{"compound": "SrCu5 (10-10) surface", "space_group": "P6/mmm", "method": "DFT-PBE", "surface energy [J/m²]": 0.94}